Calculated properties

formula	case	theory	remark	in-plane IR intensity per cell (x + y) [km/mol]
α-cristobalite SiO2(101) surface with 4.9 single silanol groups per nm²	band of the bend of OH bonded to Si (mixed with the motion of the slab's own bonds; one mode per cell) at the reacting site before the step O-HfCl3* + H2 → O-HfHCl2* + HCl (earlier: HfCl4 binds at O-H and loses Cl as HCl), cell area 1.6 nm²	DFT-PBEsol	not checked against measurements; less sure, as it couples to atoms that were held; rough, from few k-points	370
β-phase Si3N4 (0001) surface with areal densities of 6.0 NH2/nm² and 6.0 NH/nm²	band of the bend of NH bonded to two Si (mixed with the rock of BH2 bonded to B and N; the 3rd highest in wavenumber of 3 such; one mode per cell) at the reacting site after the step N-H* + B2H6 → N-B2H5* + H2, cell area 1.5 nm²	DFT-PBEsol	not checked against measurements; the product may have lower forms; rough, from few k-points	59